Simulation summary

According to r2SCAN+rVV10, an F atom (bonded to Mo, and to Ga of the surface; one of 3 alike) of intact adsorbed MoF6 on bare (010) β-Ga2O3 (0.73 nm⁻² coverage) (remark: the surface is metastable, as it has a lower form; partly dissociated, with a bond stretched by over 18%; at best metastable, as a reacted form is lower; a bond of the surface opens) has a bond length F-Mo of 2.10 Å, a bond length F-Ga (to the surface) of 1.86 Å and a height above the adsorbate-free surface's top heavy atom of 1.5 Å.